First-principles data

Formula, Space group, System, Functional, Mean density of states in a window of roughly ±0.4 eV centred on E_F [states/eV per atom]
Au5Sn intermetallic, R32, "Rh atom occupying a Sn lattice site (Rh_Sn), 1 in 4", rev-vdW-DF2, 0.388